Q: What does r²SCAN give for a neutral Sr vacancy defect (VSr) in SrSnS3 in Pnma, #62 (strontium chemical potential at its upper limit)?
A: The defect formation enthalpy ΔHf is 6.4 eV.

Task: estimate the r²SCAN result for the (0 0 1) Mg2SnSiP4 surface in I-4, #82 (a half-occupied layer of MgSn termination above 2 P, from the bulk band edges).
Answer: CBM depth below vacuum 3.8 eV

Task: estimate the HSE06 result for the vacancy-vacancy pair (VZr–VO) in monoclinic ZrO2 in P21/c, #14 (remark: the host may rearrange around v_O–v_Zr(+2); a lower state of v_O–v_Zr(+2) may be missing; the host may rearrange around v_O–v_Zr(+1)).
Answer: E(2+/1+) - E_VBM 0.97 eV and E_CBM - E(2+/1+) 4.24 eV

Task: estimate the r²SCAN result for the (0 1 1) CaPd3P surface in Aea2, #41 (Pd termination above 2 Pd, Pd and PdP).
Answer: workfunction 4.4 eV

Task: estimate the r²SCAN result for the (1 0 1) BaNd2PtO5 surface in P4/mbm, #127 (Nd termination above 2 O, from the bulk band edges) (remark: 4f levels left out).
Answer: IP 4.1 eV

Task: estimate the r²SCAN+rVV10 result for the (0001) BaIn2P2 surface in P63/mmc, #194 (In termination above P).
Answer: lowest empty surface level below the bottom of the conduction band 0.47 eV and mean tensile surface stress (τ11 + τ22)/2 -0.7 N/m

Task: estimate the r²SCAN+rVV10 with HSE06 band edges result for a Tb-for-La substitution (TbLa) in KLaS2 in R-3m, #166 (remark: 4f levels left out).
Answer: E(1+/0) - E_VBM 0.34 eV and E_CBM - E(1+/0) 3.15 eV

Q: What does r²SCAN give for a neutral Al vacancy defect (VAl) in gamma2-Mn5Al8 in R3m, #160 (3a site (0, 0, 0.54), Al-rich conditions)?
A: The defect formation enthalpy ΔHf is 0.9 eV.